Simulation summary

We ran r2SCAN+rVV10 on SrLa₂Bi₃ (space group #164) and found that its density is 7.36 g/cm³, its energy above competing phases is 77 meV/atom, its cohesive energy is 4.14 eV/atom and its states at Fermi level is 0.64 per eV per atom.
We ran HSEsol on LiMgAlSi₃As₆ (space group #4) and found that its calculated band gap is 1.63 eV.
We ran PBEsol on RaRhAl4 (space group Pmma) and found that its formation energy is -0.46 eV/atom.
We ran r2SCAN on ZnAlON (space group R32) and found that its formation energy is -1.60 eV/atom.
When Cu₂O₃ (space group #43) is calculated with r2SCAN+U+rVV10, the bulk modulus is 126 GPa.
When AlHf₄N₃ (space group #187) is calculated with r2SCAN, the magnetic moment is 0.00 μB/atom.
When the (0001) surface plane of PtRhO₂ (space group #166) (slab: large) is calculated with r2SCAN, the adsorption energy of H2O by r2SCAN is -1.32 eV, the adsorption energy of NH3 by r2SCAN is -2.12 eV and the adsorption energy of H2O less that of NH3 by r2SCAN is 0.80 eV.
We ran the study of doping limits (r2SCAN, against HSE06's band edges) on pyrite-type MgTe₂ and found that its p-type doping limit above the valence-band top is 0.00 eV and its n-type doping limit below the conduction-band bottom is 0.51 eV.
We ran r2SCAN on the (010) surface plane of CeZr₆Sn₁₆TcO₄₈ (space group #12) and found that its surface energy is 1.84 J/m2.
We ran r2SCAN+rVV10 on the (001) surface plane of MgCdSiS₄ (space group #82) and found that its surface energy is 0.63 J/m2.
We ran r2SCAN on the (001) surface plane of Pd₃₀Rh₆Te₂₃ (space group #1) and found that its adsorption energy of whole H2S in r2SCAN is -0.55 eV.
We ran r2SCAN+rVV10 on Cd₅I₈ (space group #10) and found that its formation energy is -0.59 eV/atom.
When TlAgCd2Se4 (space group I-42m) is calculated with r2SCAN, the shear modulus is 13 GPa and the Young's modulus is 37 GPa.
We ran r2SCAN+U on KCu2ScAl2Si2O12 (space group P-1) and found that its bulk modulus is 58 GPa.
When Ga12BiAs11 (space group P3m1) is calculated with r2SCAN, the shear modulus is 45 GPa and the Young's modulus is 111 GPa.
When Pd₂GaGe (space group #11) is calculated with r2SCAN, the magnetic moment is 0.00 μB/atom.
As measured, CuInS2 (chalcopyrite, I-42d) has a bulk modulus of 71.1 GPa. We ran r2SCAN on CuAu-type CuInS₂ and found that its bulk modulus is 74 GPa.
When Sc₃Zr₇W₂N₁₂ (space group #12) (compare: mixture) is calculated with BEEF-vdW against the same mixture relaxed again, the energy in BEEF-vdW above the mixture of its competing phases is 64 meV per atom.
When MgBe2F6 (space group P43212) is calculated with r2SCAN, the formation energy is -3.54 eV/atom.
When the (110) surface plane of Al₄Sb₂Te₃ (space group #44) is calculated with r2SCAN+rVV10, the ionization potential is 5.64 eV.
We ran r2SCAN+rVV10 on K₉Sb₃H₅F (space group #99) and found that its volume is 25.9 Å³/atom.
We ran r2SCAN on K₂NaCu₃₂Ag₆ (space group #164) and found that its calculated band gap is 0.00 eV.
When the (100) surface plane of Zn₄AsS₂Br (space group #82) is calculated with r2SCAN, the surface energy is 0.69 J/m2.
When L10 TaIr is calculated with r2SCAN, the shear modulus is 116 GPa and the Young's modulus is 309 GPa.
When NiAlSi (space group #166) is calculated with r2SCAN, the density is 4.57 g/cm³, the cohesive energy is 4.80 eV/atom and the states at Fermi level is 0.305 per eV per atom.
We ran LDA on LaPt₂Au₃ (space group #44) and found that its formation energy is -0.64 eV/atom.
As measured, MgIn2S4 (spinel, Fd-3m) has a density of 4.132 g/cm³ (X-ray density). When MgIn₂S₄ (space group #62) is calculated with r2SCAN, the density is 4.06 g/cm³, the energy above competing phases is 62 meV/atom and the cohesive energy is 3.59 eV/atom.
When a neutral vacancy on the nitrogen sublattice in NaScZr₂N₄ (space group #166) (N-rich) is calculated with r2SCAN, the formation energy is 3.72 eV.
We ran r2SCAN+rVV10 on the (010) surface plane of BiHf₇Si₇BO₃₂ (space group #25) and found that its surface energy is 1.29 J/m2.
When MoCo₂Zn (space group #225) is calculated with r2SCAN, the largest atomic moment is 1.15 μB, the magnetisation is 0.48 T, the size of the spin polarisation at Fermi level is 74 % and the lead of parallel spins over the best other order is 10 meV per magnetic atom.
We ran PET-MAD, on structures that it relaxed and DFT didn't on the (100) surface plane of A15 V₃Si (space group #223) (remark: on (100), next to V) and found that its barrier to splitting adsorbed CH4 by a learned potential, which relaxed the structures is 0.35 eV, its transition-state energy for splitting CH4 by a learned potential, which relaxed the structures is -0.13 eV and its energy of CH4's fragments side by side by a learned potential, which relaxed the structures is -1.04 eV.
When Na₃GaSiO₅ (space group #33) is calculated with r2SCAN, the bulk modulus is 74 GPa.